DFT results

- ordered TaSi0.5Ge0.5 (Pmm2): r2SCAN lattice constant a 3.245 Å, lattice constant b 4.022 Å, lattice constant c 5.001 Å